1. B3Be3LuZr2 (No. 187): r²SCAN states at Fermi level 0.427 per eV per atom
2. BaGe4 (No. 139): r²SCAN states at Fermi level 0.371 per eV per atom
3. Cd2Rh (No. 123): r²SCAN states at Fermi level 0.299 per eV per atom
4. Au2K2LaSe2 (No. 166): r²SCAN states at Fermi level 0.07 per eV per atom
5. cupric telluride (No. 166): r²SCAN+rVV10 states at Fermi level 0.58 per eV per atom
6. AgBaCu (No. 187): r²SCAN states at Fermi level 0.388 per eV per atom
7. Ni3P (I-4): r²SCAN states at Fermi level 0.535 per eV per atom
8. Ni3CdInS2 (R-3m): PBEsol states at Fermi level 0.44 per eV per atom
9. Ba3Ge3Sr2 (No. 46): r²SCAN states at Fermi level 0.366 per eV per atom
10. O3SbTh2 (No. 139): r²SCAN states at Fermi level 0.08 per eV per atom
11. CuLa2 (No. 12): r²SCAN states at Fermi level 0.96 per eV per atom
12. 1H-AlCaSi (No. 187): r²SCAN+rVV10 states at Fermi level 0.318 per eV per atom
13. HfTcSb (Pnma): r²SCAN states at Fermi level 0.11 per eV per atom